Calculated properties

crystal  symmetry  system  functional  result
Nb4Mo5  P-3m1  substitutional Ta impurity at the Nb site (TaNb) (next to 8 Mo and 6 Nb), 1/16 substitution  r2SCAN  ΔE_sub -0.17 eV
La2OSe2  Cmc2_1  (100) facet, slab thickness = 6.2 Å  HISS+SOC  calculated electronic band gap 2.73 eV